Calculated properties

* aqueous conversion of [Zn(C6H15NO3)(H2O)2]²⁺ (distorted octahedral, singlet, ligand bound by 3 alcohol OH and 1 amine N, protonated at coordinated alcohol O ×3) to [Zn(C6H15NO3)(H2O)]²⁺ (trigonal bipyramidal, singlet, ligand bound by 3 alcohol OH and 1 amine N, protonated at coordinated alcohol O ×3), balanced by liquid water; ligand, in any protonation state: triethanolamine: PBE0-D3(BJ)/SMD//B3LYP-D4 with no outer waters (remark: not checked against measurements) standard free energy change ΔG° at 25 °C 1.6 kJ mol⁻¹
* amorphous 5:1:6 indium-gallium-zinc oxide, H atom (neighbours Zn at 1.66 Å (which has 3 O), Zn at 1.74 Å (3 O); nearest O at 2.64 and 2.93 Å) at an O vacancy holding two H (charge +2; as one H on metal and a hydroxyl; the missing O was bonded to 1 In and 2 Zn; nearest metals Zn at 1.9 Å, Zn at 2.0 Å, In at 2.2 Å, Zn at 2.7 Å and Zn at 3.1 Å): LAK on r²SCAN geometries (remark: such values missed their lab check, which had only other elements; a learned potential made the glass) C_Q(²H) 0.069 MHz, EFG asymmetry parameter η 0.31
* rearranged amorphous Si3N4 with F and NH, one impact of a neutral 25 eV He atom, perpendicular incidence, path 1.77 Å from H lying 0.7 Å above the top and 1.30 Å from N lying at the top itself, slab temperature 0 K, at the time of largest force on the projectile: r²SCAN molecular dynamics (remark: one trajectory, not a mean; a learned potential made the glass) F_net on the projectile 31.5 eV/Å, projectile distance to the closest silicon atom 1.05 Å, signed depth of the projectile from the uppermost host atom (positive downward) 0.72 Å, kinetic energy E_kin of the bombarding particle 9.66 eV
* adsorbed H2 on the Al-terminated (100) surface of RuAl at a preadsorbed Al coverage of 14.9 atoms nm⁻², cell cross-section 1.07 nm^2: optB88-vdW//rev-vdW-DF2 (remark: the same calculation in rev-vdW-DF2 missed its lab check on clean surfaces; the layer is metastable) adsorption energy E_ads (negative = bound) -0.07 eV, weakening of adsorption relative to the clean surface (positive if weaker) -0.01 eV
* orthorhombic Mo1 N1 in Pnma, bismuth diffusion via vacancies, substituting for Mo, with an Mo vacancy partner, cell setting b < c < a: optB86b-vdW on r²SCAN geometries (remark: not checked against measurements; the perfect host can distort, which makes this less sure; a structure wasn't relaxed in its final electronic state; activation energies built on it missed their lab check) migration energy along [010] 3.24 eV, E_m (3D), upper bound 3.80 eV, maximum saddle-point energy of the dopant-moving jumps, with the lowest dopant–vacancy pair as zero 0.45 eV
* c-In2O3, K(In), at the 8a Wyckoff position with 6 O nearest neighbours, average distance 2.18 Å: r²SCAN (remark: the spin is unsure; this charge state isn't settled) K site-projected magnetic moment inside the PAW augmentation sphere, defect charge +1 0.00 Bohr magnetons
* 4H-SiC(000-1) surface with each topmost C atom terminated by one H atom, etch step (*Si)CH3 + *Si-H → *Si-*Si + CH4(g) (CH4 leaving, with a neighbour's H; once the site has reacted with 2 H2), supercell cross-section 0.98 nm²: rev-vdW-DF2//r²SCAN+rVV10 (remark: not checked against measurements; may include the relief of strain in an etched pit; on the hexagonally stacked one of this polytype's two terraces; other bonds change too) ΔE_rxn to the adsorbed (pre-desorption) products -1.08 eV
* reaction Rh(MeCp)(chd)(g) + 6 NH3(g) → Rh(s) + C6H6(g) + 6 HCN(g) + 21/2 H2(g), chd: 1,3-cyclohexadiene: rev-vdW-DF2 (remark: this method missed its lab check, putting depositions too far uphill) ΔE_rxn (electronic) 12.55 eV, ΔG_rxn (200 °C, each gas at 1 bar) 3.39 eV, ΔG_rxn (300 °C, each gas at 1 bar) 1.99 eV, ΔG_rxn (400 °C, each gas at 1 bar) 0.56 eV
* monoclinic HfO2, C(O)–Zr(Hf) pair, charge +3, spin 1/2, on the O site with 3 Hf at a mean 2.08 Å, about C1 symmetry, nucleus: Hf with 7 O at 2.07 to 2.20 Å, 2.91 Å from the atom with the most spin: HSE (remark: the isotropic part lacks core polarization) A_iso(¹⁷⁷Hf) 14.9 MHz, ¹⁷⁷Hf dipolar HFC A_dip (A∥ = A_iso + 2A_dip) 1.74 MHz
* gaseous styrene: G0W0@ωB97X-D3(BJ)//ωB97X-D3(BJ) (remark: not checked against measurements) negative of the energy of occupied level 15 relative to vacuum, counted from the highest, degenerate levels grouped 20.2 eV, negative of the energy of occupied level 16 relative to vacuum, counted from the highest, degenerate levels grouped 23.3 eV, negative of the energy of occupied level 17 relative to vacuum, counted from the highest, degenerate levels grouped 24.8 eV, negative of the energy of occupied level 18 relative to vacuum, counted from the highest, degenerate levels grouped 26.6 eV
* low-cristobalite SiO2(101) (single-silanol coverage: 4.9 nm⁻²), band of the O-H stretch of hydrogen-bonded OH bonded to Si (one mode per cell) at the reacting site after the step O-Hf(OMe)3* → O-HfH(OMe)2* + H2C=O (earlier: Hf(OMe)4 monomer binds at O-H and loses OMe as MeOH), supercell cross-section 1.6 nm²: r²SCAN+rVV10 (remark: such values missed their lab check in r2SCAN+rVV10; the product may have lower forms) vibrational frequency in the harmonic approximation 3264 1/cm, harmonic wavenumber after deuteration (H → D) 2387 1/cm
* gas-phase dissociative electron attachment e⁻ + YH(OiPr)2 → YH(OiPr) + OiPr⁻: r²SCAN-D4//ωB97X-D3(BJ) (remark: not checked against measurements) thermochemical reaction threshold ΔE(0 K) 3.09 eV
* Ru(0001) covered by a quarter monolayer of hcp-hollow O in a (2×2) structure, band of the antisymmetric deformation of CH3 bonded to C (the higher in wavenumber of 2 such; 3 modes per cell) at the reacting site after the step ZnEt2 → ZnEt* + Et*, supercell cross-section 1.0 nm²: rev-vdW-DF2 (remark: such values missed their lab check in r2SCAN+rVV10; the product may have lower forms) intensity-weighted average harmonic wavenumber 1440 1/cm
* N dangling bond (backed by two Si) with added CH3 near the interface of Si4O5N2 on Si(001), within non-crystalline Si4O5N2, 4.5 Å from interface no. 2: HISS (remark: one site in one model; shallow levels aren't counted; a lower structure may be missing) charge state stable for all Fermi levels in the Si band gap 0.00 e
* Si on Mo's site in a stack of monoclinic HfO2(010) between Mo(110) electrodes, topmost electrode plane facing the oxide at interface 1, 10 Mo + 1 O ligands, N_s = 9.4×10¹³ cm⁻²: HSE (remark: one site in one model; only its sign was checked against measurements) change in the barrier to electrons at the gate electrode (positive when the effective work function goes up) 0.03 eV
* aqueous conversion of [Ce(C4H4O5)(H2O)6]⁺ (tricapped trigonal prismatic, doublet, ligand bound by 1 alcohol OH and 2 carboxyl O, protonated at coordinated alcohol O) to [Ce(C4H4O5)(H2O)7]⁺ (dodecahedral, doublet, ligand bound by 1 carboxyl O, protonated at alcohol O), balanced by liquid water; ligand, in any protonation state: L-malate: ωB97M-V/SMD//B3LYP-D4 with no outer waters (remark: not checked against measurements) standard free energy change ΔG° at 25 °C 12.6 kJ mol⁻¹